Calculated properties

Compound; Space group; Case; Method; Remark; Result
TaWO4; Cmmm; (010) surface, 10.6 Å film; r2SCAN; -; "average distance from each atom to its closest neighbor 1.970 Å; slab thickness between the outermost nuclei 9.992 Å; shortest interatomic distance 1.872 Å"
CdAl₂SnO₆; P3̄m1; -; r2SCAN+D3(BJ); -; "cell parameter a 3.155 Å; lattice parameter c 13.37 Å"
TiMo₃S₈; P6̄m2; Nb_Mo defect (site 2 of 2), dopant: Nb, 8.33%; LDA; -; electronic density of states near the Fermi level (within about 0.4 eV) 0.223 states/eV per atom
Zn₂SeTe; P3m1; (112̄0)-oriented surface, film thickness 4.1 Å; PBEsol; -; valence band maximum below the vacuum level 5.79 eV
Zn₂SSe; R3m; neutral V_Zn defect (next to 3 S and 1 Se), supercell of 28 atoms; r2SCAN; doubtful: the moment doesn't fit the electron count, so bands are partly filled on this k-mesh; "net magnetic moment of the simulation cell (spin only) 0.591 μ_B; maximum site-projected spin moment 0.097 μ_B"
In₅As₄Sb; R3m; Fe_In defect (site 5 of 5), dopant: Fe, 6.67%; PBE; -; "cell parameter a 4.401 Å; lattice parameter c 54.29 Å; average bond length at the dopant site (4 nearest neighbors) 2.456 Å; relative change in mean atomic volume -2.033 %"
MgV₂O₆; C2/m; -; PBE; -; calculated energy gap 2.54 eV
GaAl₄As₅; Imm2; neutral As_Al defect (site 2 of 2), supercell of 30 atoms; PBE; -; "average outward breathing displacement of the defect's nearest neighbours 0.137 Å; largest displacement magnitude among host-lattice atoms 0.143 Å"
ThCo₂Sn₂; P4/nmm; (100)-oriented surface, film thickness 6.6 Å; PBEsol; -; "electronic density of states near the Fermi level (within about 0.2 eV) 1.088 states/eV per atom; spin polarization around the Fermi energy -4.56 %; maximum site-projected spin moment 0.572 μ_B"
TaSnSe4; P2/m; -; LDA; -; electronic density of states near the Fermi level (within about 0.2 eV) 0.448 states/eV per atom
L21 TiCo₂Sn; -; (110)-oriented surface, film thickness 6.4 Å; r2SCAN; doubtful; "electronic density of states near the Fermi level (within about 0.2 eV) 0.590 states/eV per atom; spin polarization around the Fermi energy -13.75 %; maximum site-projected spin moment 1.196 μ_B"
MnVO₄; Cmmm; -; HSEsol; -; calculated energy gap 0.00 eV
CsGaS₂-mC16; -; neutral Csᵢ defect, supercell of 32 atoms; rSCAN; -; "net magnetic moment of the simulation cell (spin only) 1.001 μ_B; maximum site-projected spin moment 0.255 μ_B"
In4P2AsSb; P1; Sn substituting for Sb, 1 in 4; PBE+D3(BJ); doubtful; "net magnetic moment of the simulation cell (spin only) 0.159 μ_B; maximum site-projected spin moment 0.018 μ_B"
ZrTi₃O₈; C222; Nb_Ti defect (site 1 of 2), 1 out of 9; PBE; doubtful; substitutional energy 1.29 eV
In₂SeS; P2₁/m; sheet, 1-layer-thick film; PBE+D3(BJ); -; valence band maximum below the vacuum level 5.59 eV